La(NO3)3 (P21/c, #14)
functional: r2SCAN+rVV10
principal EFG component Vzz at the La site: -5.14 ×10²¹ V/m²
η of the EFG at La: 0.88
unsigned quadrupole coupling constant (QCC) of La: 25.6 MHz
maximum lanthanum nuclear quadrupole resonance (NQR) frequency: 5.02 MHz

Ac6OsO12 (R-3, #148)
functional: r2SCAN
ab-plane hole mass: 10 mₑ
mh* along c: 11 mₑ

CoRhTeO6 (P-31c)
functional: r2SCAN+U
atomic volume: 11 Å3/atom

Zn4OS3 (P-43m, #215)
functional: r2SCAN shifted to the HSE06 gap
coefficient of direct absorption for 589 nm light: 0.00 per μm
limiting efficiency of a 0.5-micrometre-thick solar cell based on the direct absorption spectrum: 15.8 %